crystal	space group	system	functional	calculated smallest direct gap [eV]
Br₆GeK₂Sn	Pm	constrained to the K₂SnGeCl₆ lattice	DFT-PBEsol	2.198
Cl₆HfRb₂	Fm3̄m	constrained to the Cs₂HfCl₆ lattice	HSE06@PBE	5.814